Computed values

| compound | space group | system | method | remark | result |
|---|---|---|---|---|---|
| Y₂CrN | R3̄m | ε_biax = -1.5% in the (0001) plane | PBEsol+DMFT | - | maximum dynamically screened moment of a d shell in the paramagnetic state 4.711 Bohr magnetons; highest instantaneous on-site magnetic moment of the d electrons 4.748 Bohr magnetons |
| VSnSSe₃ | Cm | - | PBEsol+DMFT | - | maximum dynamically screened moment of a d shell in the paramagnetic state 1.128 Bohr magnetons; highest instantaneous on-site magnetic moment of the d electrons 2.008 Bohr magnetons; m*/m_band 2.115 |
| Pt₂NiCuAl₂ | R3m | shear strain of +6.75% between the [11̄00] and [112̄0] directions | PBEsol+DMFT | - | maximum dynamically screened moment of a d shell in the paramagnetic state 0.288 Bohr magnetons; highest instantaneous on-site magnetic moment of the d electrons 1.031 Bohr magnetons; m*/m_band 1.588 |
| FeCo | Amm2 | - | PBEsol+DMFT | - | maximum dynamically screened moment of a d shell in the paramagnetic state 0.679 Bohr magnetons; highest instantaneous on-site magnetic moment of the d electrons 1.958 Bohr magnetons; m*/m_band 1.755 |
| perovskite YRuO₃ | - | - | PBEsol+DMFT | - | maximum dynamically screened moment of a d shell in the paramagnetic state 0.782 Bohr magnetons; highest instantaneous on-site magnetic moment of the d electrons 1.413 Bohr magnetons; m*/m_band 3.037 |
| Hf₂VCN₂ | Imm2 | - | PBEsol+DMFT | not the ground state | maximum dynamically screened moment of a d shell in the paramagnetic state 0.857 Bohr magnetons; highest instantaneous on-site magnetic moment of the d electrons 1.934 Bohr magnetons; m*/m_band 1.979 |
| rhombohedral lanthanum iron oxide | - | - | PBEsol+DMFT | - | maximum dynamically screened moment of a d shell in the paramagnetic state 4.637 Bohr magnetons; highest instantaneous on-site magnetic moment of the d electrons 4.670 Bohr magnetons |
| TiAu₃ | Pm3̄m | - | PBEsol+DMFT | - | maximum dynamically screened moment of a d shell in the paramagnetic state 1.287 Bohr magnetons; highest instantaneous on-site magnetic moment of the d electrons 1.942 Bohr magnetons; m*/m_band 2.014 |